Computed values

TaMoSi (Ima2), (010) face, film 6.0 angstroms in thickness
functional: DFT (PBEsol)
calculated electronic band gap: 0.0 eV

ZrInTe (I4/mmm), (100) face, film 6.0 angstroms in thickness
functional: DFT (PBEsol)
remark: doubtful
DOS within ~0.2 eV of EF: 0.872 states/eV per atom

MgV2O6 (C2/m)
functional: PET-OMAD-S (machine-learned potential)
Voigt–Reuss–Hill shear modulus: 28.60 GPa
VRH-averaged elastic modulus E: 69.51 GPa
νH: 0.215
longitudinal sound velocity vl (polycrystalline): 5.021 km s⁻¹
polycrystalline transverse sound velocity: 3.025 km s⁻¹
Debye temperature (elastic): 422.3 K

MoGaO3 (C2/c)
functional: r2SCAN meta-GGA
remark: not the ground state
net spin moment: 0.6 Bohr magnetons per atom

H2MnOCl2 (Pnma), (100) surface, 13.3 Å film
functional: HSE06 hybrid DFT
film thickness t from the outermost nuclear positions: 13.43 Å
shortest nearest-neighbor distance: 0.957 Å

Mg2Cd3SeTe4 (R3m), (11-20) surface, 4.5 Å film
functional: HSE06 hybrid DFT
valence band maximum below the vacuum level: 6.2 eV

Ba4BiP (P4/mmm), neutral Ba vacancy, 24-atom cell, from the pure elements
functional: SevenNet-0 (machine-learned potential)
defect formation energy: 0.8 eV

alpha-WP2, Sc_{W} defect, 8.33% Sc substitution
functional: r2SCAN meta-GGA
remark: doubtful: the average over energy may be far from the value at the Fermi level itself, and can even change the other way
DOS within ~0.4 eV of EF: 0.300 states/eV per atom

CaRhP (I4_1md), (110) face, film 10.2 angstroms in thickness
functional: r²SCAN+SOC
work function Φ: 3.7 eV

Co2NiCu3 (P3m1)
functional: DFT-LDA
remark: doubtful: the cells may be in different spin or electronic states, so their differences needn't come from the stated change
spin polarisation of the electronic states near the Fermi level: -47.36 %

MgZrSn (P4/nmm)
functional: HSE12
calculated electronic band gap: 0.0 eV

β-Ga2O3 (C2/m)
functional: HSE06 hybrid DFT
calculated largest gap near EF: 4.171 eV
calculated highest occupied to lowest unoccupied eigenvalue gap: 4.171 eV
experimental value: band gap = 4.9 eV (bulk)

fluorite-type PtSn2, Al_{Sn} defect, 1/16 substitution
functional: DFT (PBEsol)
DOS within ~0.4 eV of EF: 0.341 states/eV per atom

Zn2Cd4S5Se (P1)
functional: SG4
ΔHf: -0.6 eV/atom

Sr3La3Si4 (C2), V_{Sr}[0] defect (12-fold site), cell size N_atoms = 30
functional: r2SCAN meta-GGA
DOS within ~0.4 eV of EF: 0.678 states/eV per atom

MgMnGe (P4/nmm), (100) face, film 9.6 angstroms in thickness
functional: r²SCAN+rVV10
remark: doubtful
work function Φ: 4.2 eV